Simulation summary

crystal & symmetry & case & theory & remark & isotropic ²⁹Si hyperfine coupling a [MHz] & axial ²⁹Si hyperfine coupling b (A∥ = a + 2b) [MHz] \\
\hline
diamond cubic Si & Fd-3m & B on Si's site next to interstitial Cr, charge 0, spin 5/2, about C3v symmetry, nucleus: Si with 4 Si at 2.34 to 2.46 Å and 1 Cr at 2.48 Å, 2.48 Å from the atom with the most spin, mean of 3 alike & r²SCAN on HSE06 geometries & the isotropic part lacks core polarization & 5.79 & -1.05 \\